Simulation summary

| crystal | space group | case | method | remark | E_vac − E_F [eV] |
|---|---|---|---|---|---|
| V3W3N4 | P4mm | (110) surface, 4.1 Å film | MS-B86bl | - | 3.44 |
| D023 MgAg3 | - | (100) face, 10.2 Å thin film | r²SCAN+rVV10 | - | 4.09 |
| orthorhombic Mn3Al2B2 | Cmmm | (100) face, 4.3 Å thin film | DFT-HSE06 | doubtful | 4.23 |
| Mg6Ir2Rh | - | (0001) surface slab, around 8 Å in thickness, indices relative to the ordered structure's axes, outermost Mg exchanged for In | BLYP | - | 3.45 |
| Ag3Cu | - | (110) surface slab, ~8 Å thick ({100} of the parent cubic lattice) | N12 | doubtful | 3.84 |
| CaScSe2 | R-3m | (10-10) surface, 3.4 Å film | SOGGA | - | 3.89 |
| MoRuGe | - | (11-20) surface slab, around 8 Å in thickness, indices relative to the ordered structure's axes, outermost Ru exchanged for Pd | DFT-r2SCAN | - | 4.74 |
| orthorhombic ZrMoO4 | Cmmm | (100) face, 6.7 Å thin film | DFT-r2SCAN | - | 4.90 |
| tetragonal SrNiGa3 | I4mm | (100) face, 10.7 Å thin film | DFT-HSE06 | - | 3.75 |
| HfTi2Al2 | - | (100) film, about 7 Å thick (on the ordered crystal's own axes), with In for the outermost Al | DFT-HSE06 | - | 4.02 |
| tetragonal YCo2Si2 | I4/mmm | (100) face, 11.5 Å thin film | SCAN+rVV10 | - | 4.34 |
| hexagonal Y2SnC | P6_3/mmc | (11-20) face, 5.4 Å thin film | DFT-HSE06 | - | 2.73 |
| tetragonal Cr8N | P4_2/mnm | (100) face, 8.2 Å thin film | DFT-HSE06 | - | 4.68 |
| NbIr | - | (001) surface slab, roughly 10 Å in thickness, outermost Nb sites occupied by V | DFT-PBEsol | - | 4.42 |
| monoclinic Ta2MoGe2Si4 | C2 | (001) face, 13.2 Å thin film | DFT-HSE06 | - | 4.19 |
| hexagonal YPdZn | P-62m | (10-10) face, 12.5 Å thin film | DFT-HSE06 | - | 3.17 |